Computed values

## Th3NpO4Se4 (I4mm)
DFT (r2SCAN) results
remark: doubtful: it includes the strain energy of another functional's geometry
E<sub>mix</sub> (ref. NpOSe and ThOSe, both P4/nmm): 17.06 meV per atom